DFT results

Compound  Symmetry  Functional  Remark  Heat of formation [eV/atom]
BaGe2Mg4Si  No. 123  hybrid DFT (HSE06)  -  -0.4
ordered HgS0.25Te0.75  No. 38  DFT (PBEsol)  -  -0.1
ordered In0.2Al0.8Sb  No. 82  SCAN+rVV10  doubtful: it includes the strain energy of another functional's geometry  -0.2
Ga2STe2  No. 44  DFT (r2SCAN)  -  -0.5
Ga2PtRhTi2  No. 187  DFT (LDA)  -  -0.8
AuTa  No. 59  rMS-RPBEl  -  -0.2
AlGa6Sb7  No. 119  DFT (r2SCAN)  -  -0.2
Cd2Ga2O5  No. 160  SevenNet-l3i5 (machine-learned potential)  -  -1.3